Calculated properties

At the r2SCAN level, a neutral Al vacancy (site 1 of 6) in ScGaAl6N8 (Pm) (32-atom cell) (remark: doubtful: the cell, or its vacuum, may be too small for this result) shows an average nearest-neighbor outward relaxation at the defect site of 0.432 angstrom and a largest displacement magnitude among host-lattice atoms of 0.807 angstrom.
According to r2SCAN, neutral antisite Y on the Pt sublattice (site 2 of 5) in Y2Pt8P (Cm) (supercell size: 33 atoms) (remark: doubtful: the result may have an error that comes from the set-up or the analysis) has an average nearest-neighbor outward relaxation at the defect site of 0.404 angstrom.
According to r2SCAN, neutral antisite Ga on the Rh sublattice (next to 4 Ga and 8 Rh) in CrRh6Ga (P4/mmm) (supercell size: 32 atoms) has an average nearest-neighbor outward relaxation at the defect site of 0.009 angstrom and a largest displacement magnitude among host-lattice atoms of 0.095 angstrom.
According to r2SCAN, neutral antisite N on the C sublattice in Hf2Zr2CN3 (R-3m) (supercell size: 32 atoms) has an average nearest-neighbor outward relaxation at the defect site of 0.009 angstrom and a largest displacement magnitude among host-lattice atoms of 0.025 angstrom.
At the r2SCAN level, a neutral missing Pd atom (12-fold site) in TaPd5Al (P4/mmm) (supercell size: 28 atoms) shows an average nearest-neighbor outward relaxation at the defect site of -0.045 angstrom and a largest displacement magnitude among host-lattice atoms of 0.063 angstrom.
At the PBEsol level, a neutral In vacancy (site 1 of 5) in In5Ga2P6As (R3m) (42-atom cell) shows an average nearest-neighbor outward relaxation at the defect site of -0.317 angstrom and a largest displacement magnitude among host-lattice atoms of 0.407 angstrom.
According to r2SCAN, a neutral Zn-on-Nb antisite in Nb2Rh9Zn (P4/mmm) (48-atom cell) has an average nearest-neighbor outward relaxation at the defect site of -0.007 angstrom and a largest displacement magnitude among host-lattice atoms of 0.041 angstrom.
At the r2SCAN level, neutral antisite Al on the Ti sublattice (site 3 of 5) in Ti5NbAl2C4 (P3m1) (supercell size: 48 atoms) shows an average nearest-neighbor outward relaxation at the defect site of 0.019 angstrom and a largest displacement magnitude among host-lattice atoms of 0.019 angstrom.